Calculated properties

When Au4Ti5N4 (space group P-3m1) is calculated with DFT (r2SCAN), the enthalpy of formation is -1.28 eV atom⁻¹.

When delafossite CuScO2 (space group R-3m) is calculated with DFT (PBE), the enthalpy of formation is -2.37 eV atom⁻¹.

When the protactinium titanium arsenide PaTiAs (space group P4/nmm) is calculated with DFT (r2SCAN), the enthalpy of formation is -0.75 eV atom⁻¹.

We ran DFT (r2SCAN) on BeCN2 (space group Cmc2_1) and found that its enthalpy of formation is -0.53 eV atom⁻¹.

We ran DFT (r2SCAN) on intermetallic Sr5Sn3 (space group I4/mcm) and found that its enthalpy of formation is -0.76 eV atom⁻¹.

When the barium hafnium tungsten oxide Ba2HfWO6 (space group Fm-3m) is calculated with DFT (r2SCAN), the enthalpy of formation is -3.09 eV atom⁻¹.

When the sodium magnesium chloride Na2MgCl4 (space group I-42d) is calculated with r2SCAN+rVV10, the enthalpy of formation is -2.12 eV atom⁻¹.

We ran DFT (r2SCAN) on the rubidium lithium selenide RbLi5Se3 (space group P-3m1) and found that its enthalpy of formation is -1.32 eV atom⁻¹.

We ran r2SCAN+rVV10 on the bismuth chromium selenide BiCrSe3 (space group Pnma) and found that its enthalpy of formation is -0.64 eV atom⁻¹.

We ran DFT (r2SCAN) on GaTeI (space group R3m) and found that its enthalpy of formation is -0.49 eV atom⁻¹.

When Zr2Os3Al (space group P63/mmc) is calculated with DFT (r2SCAN), the enthalpy of formation is -0.51 eV atom⁻¹.

When Na2TeBr6 (space group P-31m) is calculated with HSEsol, the enthalpy of formation is -0.91 eV atom⁻¹.

We ran DFT (PBE) on intermetallic Ca9Ag (space group Cmcm) and found that its enthalpy of formation is -0.06 eV atom⁻¹.

When the potassium zinc arsenide KZnAs (space group P-6m2) is calculated with HSEsol, the enthalpy of formation is -0.53 eV atom⁻¹.

We ran DFT (r2SCAN) on intermetallic LuCuSn (space group F-43m) and found that its enthalpy of formation is -0.62 eV atom⁻¹.

When RbPt2Ge2 (space group I4/mmm) is calculated with DFT (r2SCAN), the enthalpy of formation is -0.48 eV atom⁻¹.